First-principles data

r2SCAN+rVV10 predicts that Ba6BiP3 (Pmn2_1, no. 31) has a magnetic moment of 0.00 μB per atom. HSE06+D3 gives InSb3S6 (Cmc21) a magnetic moment of 0.00 μB per atom.